(100)-oriented Bi1 Na1 Te2 surface [Fd-3m] | r2SCAN+rVV10 | surface formation energy: 0.34 J/m²
(110)-oriented As2 O1 Sr4 surface [I4/mmm] | r2SCAN+rVV10 | surface formation energy: 0.75 J/m²
Be2Si9S20 [P-42m], (210) surface | r2SCAN meta-GGA | surface formation energy: 0.16 J/m²
(121)-oriented B2 O4 Zn1 surface [I-4] | r2SCAN meta-GGA | surface formation energy: 1.32 J/m²
Li3MgNiO2F3 [P4/nmm], (001) surface | r2SCAN meta-GGA | surface formation energy: 0.47 J/m²
(001)-oriented Cd3 Te4 Tl2 surface [Ibam] | r2SCAN meta-GGA (remark: may be polar) | surface formation energy: 0.42 J/m²
(001)-oriented Ge5 P12 Se5 surface [Pm] | r2SCAN+rVV10 | surface formation energy: 0.20 J/m²
CsGaBr4 [Pnma], (211) surface | r2SCAN meta-GGA (remark: perhaps lowered by a distortion) | surface formation energy: 0.08 J/m²
(10-13)-oriented As3 In2 Ir1 Sr2 surface [P-6m2] | r2SCAN meta-GGA | surface formation energy: 0.75 J/m²
(100)-oriented N8 Si5 Sr2 surface [Pmn2₁] | r2SCAN meta-GGA (remark: may be polar) | surface formation energy: 2.42 J/m²
(20-1)-oriented Ga1 Ir1 Pt1 S2 Te1 surface [P2₁] | r2SCAN meta-GGA | surface formation energy: 0.71 J/m²
(210)-oriented Ru2 Sb1 Sc1 surface [Fm-3m] | DFT (PBEsol) | surface formation energy: 2.26 J/m²
(10-10)-oriented Bi2 Cs3 O12 V3 surface [P6₃] | r2SCAN meta-GGA | surface formation energy: 0.36 J/m²
ErZr3Ru4 [Im-3m], (111) surface | r2SCAN meta-GGA | surface formation energy: 2.42 J/m²
Fe2CoRh [P4/mmm], (101) surface | r2SCAN meta-GGA | surface formation energy: 2.53 J/m²
(100)-oriented Ga1 Y1 Zn2 surface [Cmcm] | r2SCAN meta-GGA | surface formation energy: 1.40 J/m²
CaMnB4 [Cmmm], (131) surface | r2SCAN meta-GGA | surface formation energy: 1.92 J/m²
(201)-oriented Al1 P1 surface [P4₂/mnm] | r2SCAN+rVV10 | surface formation energy: 1.03 J/m²
TiIrSbO6 [P42nm], (100) surface | r2SCAN meta-GGA | surface formation energy: 1.46 J/m²
(11-1)-oriented Be1 Cd1 P4 Zn2 surface [Pc] | r2SCAN meta-GGA | surface formation energy: 0.59 J/m²
SiC [Pnnm], (010) surface | r2SCAN meta-GGA | surface formation energy: 2.34 J/m²; vs experiment: SiC (phase not stated): mean surface energy = 2.8 J/m² (ceramic)
(31-1)-oriented Ca1 Ce1 La2 N4 surface [C2/m] | r2SCAN meta-GGA | surface formation energy: 0.71 J/m²
ScSbO4 [Pnc2], (010) surface | r2SCAN meta-GGA | surface formation energy: 1.84 J/m²
(104)-oriented Sb2 Zn1 surface [P4₁2₁2] | r2SCAN+rVV10 (remark: perhaps lowered by a distortion) | surface formation energy: 0.58 J/m²
Sr2TiGeO6 [Fm-3m], (311) surface | r2SCAN meta-GGA | surface formation energy: 1.21 J/m²
ZnThF6 [R-3m], (10-14) surface | r2SCAN meta-GGA | surface formation energy: 0.34 J/m²
(211)-oriented Lu1 Pt6 Y1 surface [Fm-3m] | r2SCAN meta-GGA | surface formation energy: 1.99 J/m²
(10-10)-oriented Nb1 W3 surface [R-3m] | r2SCAN meta-GGA | surface formation energy: 3.50 J/m²
(010)-oriented Al2 Pt1 Ru1 surface [P2₁] | r2SCAN meta-GGA | surface formation energy: 1.98 J/m²
(110)-oriented Ac1 Pb3 surface [Pm-3m] | r2SCAN meta-GGA | surface formation energy: 0.57 J/m²
Ni3CuGe6 [I4/mmm], (110) surface, no spin | r2SCAN meta-GGA | surface formation energy: 0.78 J/m²
(110)-oriented Co2 Cu2 Sb4 Ti3 surface [P-4m2], without spin polarization | r2SCAN meta-GGA | surface formation energy: 1.41 J/m²